Calculations on CaMg2Cu2 [I4/mmm] with HSE12s yield a DOS within ~0.4 eV of E_F of 0.395 states/eV per atom. With r2SCAN meta-GGA, we obtain for Co2 Ge4 Zr3 [C2/m] a formation energy from the elements of -0.62 eV atom⁻¹. With PET-OMat-S (machine-learned potential), we obtain for the neutral V_Te defect (site 3 of 6) in Mo3 Se2 Te6 Ti1 [P3m1] (36-atom cell, from the pure elements) (remark: doubtful: it includes the strain energy of another functional's geometry) an E_form of 2.72 eV. With rVV10, we obtain for Bi5 S4 Sb1 Te5 [P3m1] a polycrystalline shear modulus in the Voigt-Reuss-Hill approximation of 20.22 GPa, a VRH-averaged elastic modulus E of 51.28 GPa, an elastic stiffness c11 of 76.59 GPa, an elastic stiffness c12 of 24.48 GPa and an elastic stiffness c13 of 24.81 GPa. With HSE06 hybrid DFT, we obtain for Al4 As4 Ga1 In1 P2 [C2/m] (remark: doubtful: it includes the strain energy of another functional's geometry) a formation energy from the elements of -0.20 eV atom⁻¹. Calculations on the (11-20) surface of ZnSe [R3m] (10.0 Å film) with HSE06 hybrid DFT yield a theoretical minimum direct energy gap of 2.893 eV. Experiment gives bulk ZnSe (F-43m) a band gap of 2.7 eV (bulk). Calculations on the (10-11) Pd3 Ta1 surface [P6_3/mmc] (13.2 Å film) with r2SCAN meta-GGA yield a surface formation energy of 2.14 J m-2. With DFT-LDA, we obtain for CoNiCuAl2 [P3m1] a DOS within ~0.4 eV of E_F of 0.592 states/eV per atom.